1. triclinic AlBrI2 (No. 2): HSE06+D3 (remark: without LO-TO splitting) highest zone-center phonon 440 cm⁻¹
2. orthorhombic W2Mo2Ru3Pt (No. 35): OFR2 density of states within about 0.2 eV of the Fermi level 0.925 states/eV per atom
3. hexagonal Pt3In (No. 194): GGA-PBEsol computed band gap 0.00 eV; vs experiment: Pt3In (Cu3Au type, Pm-3m): band gap = 0 eV (a metal, no gap)
4. orthorhombic NiCu (No. 51), fixed PtCu cell: GGA-PBEsol magnetic moment 0.17 μB per atom
5. tetragonal PtNi2Al (No. 119): HSE (remark: without LO-TO splitting) highest zone-center phonon 305 cm⁻¹
6. Mg2CdZnSeS3 (Cm): GGA-PBEsol shear modulus (Hill average) 19.23 GPa, Young's modulus (Hill average) 52.05 GPa, highest zone-centre vibration of the computed cell 353.5 cm⁻¹, energy of mixing from Mg2CdZnSe4 and Mg2CdZnS4 in the Cm structure 2.686 meV/atom, Poisson's ratio (Hill average) 0.353, longitudinal speed of sound in a polycrystal 4.840 km/s
7. trigonal CrTiWN3 (No. 156): r²SCAN formation energy -0.84 eV per atom
8. rhombohedral PdNiF6 (No. 148), applied [0001]–[11-20] shear of +0.75%: PBEsol+DMFT largest lasting moment of a d shell in the paramagnet 1.907 μB, largest instantaneous moment of a d shell 1.934 μB
9. Sc6InAgZn4 (I4/mmm): r²SCAN density 5.382 g/cm³, mean distance to the nearest neighbour 2.904 Å, lattice constant a 4.765 Å, lattice constant c 20.49 Å, mean distance from the Sc site to its first shell of neighbours 3.091 Å
10. triclinic LiAgAl2Se3Te (No. 1): N12 (remark: doubtful: it includes the strain energy of another functional's geometry) formation energy -0.64 eV per atom
11. tetragonal TaTiW6 (No. 123): mBEEF (remark: doubtful) density of states within about 0.2 eV of the Fermi level 0.505 states/eV per atom
12. Al5P3BiSb (R3m): PET-OMat-S (machine-learned potential) formation energy -0.29 eV per atom
13. NaHClBr (Cm), +0.75% biaxial strain in the (100) plane: r²SCAN volume 25.7 Å³ per atom
14. rhombohedral ordered In0.25Ga0.75Te0.5Se0.5 (No. 160), +0.5% isotropic strain within the (0001) plane: HSE06+D3(BJ) computed smallest direct gap 0.733 eV, energy relative to the unstrained cell 0.415 meV/atom, mean in-plane stress, positive in tension 0.485 GPa
15. Fr2CaTe2 (Ibam): r²SCAN electron effective mass 0.27 electron masses
16. orthorhombic PbSi5C6 (No. 25): HISS (remark: doubtful) electron effective mass 0.29 electron masses